Calculated properties

* tetragonal Au$_{8}$Ag(110) surface (I4/mmm, No. 139), d$_{slab}$ = 12.2 Å: HSE06 density of states within about 0.2 eV of the Fermi level 0.258 states/eV per atom
* orthorhombic LaPdZn$_{2}$Si(010) surface (Imm2, No. 44), d$_{slab}$ = 8.6 Å: HSE06 (remark: doubtful) density of states within about 0.2 eV of the Fermi level 0.402 states/eV per atom